{"formula": "Ba2Pd5As3", "sg": "No. 72", "xc": "r2SCAN", "ΔHf [eV per atom]": -0.8}
{"formula": "Sc4Ni2RhCu", "sg": "No. 166", "xc": "r2SCAN", "ΔHf [eV per atom]": -0.6}
{"formula": "ScZrF6", "sg": "No. 225", "xc": "r2SCAN", "ΔHf [eV per atom]": -3.9}
{"formula": "Cs2NbOCl5", "sg": "No. 107", "xc": "r2SCAN+rVV10", "ΔHf [eV per atom]": -2.2}
{"formula": "Sr2GaRhO5", "sg": "Cmc21", "xc": "r2SCAN", "ΔHf [eV per atom]": -2.2}
{"formula": "Y2RhGa3", "sg": "No. 194", "xc": "r2SCAN", "ΔHf [eV per atom]": -0.8}
{"formula": "YCo6Si4", "sg": "P-6m2", "xc": "r2SCAN", "ΔHf [eV per atom]": -0.5}
{"formula": "Tm3CuO6", "sg": "No. 2", "xc": "r2SCAN", "ΔHf [eV per atom]": -3.2}